{"compound": "L12 FeNi3", "system": "uniaxial strain ∥ [110]: -3%", "method": "OFR2", "net moment [μB per atom]": 1.22, "measured": "unstrained FeNi3 (Cu3Au type, Pm-3m): saturation moment per atom 1.2 μB (0 K, ordered state)"}
{"compound": "CrZnO3", "space_group": "R-3, No. 148", "method": "PBEsol+SOC", "net moment [μB per atom]": 0.40}
{"compound": "NiSiO3", "space_group": "R-3", "system": "on the lattice of NiGeO3", "method": "TASK", "net moment [μB per atom]": 0.40}
{"compound": "CuCo2Ti3", "space_group": "P4/mmm, No. 123", "method": "r2SCAN", "net moment [μB per atom]": 0.16}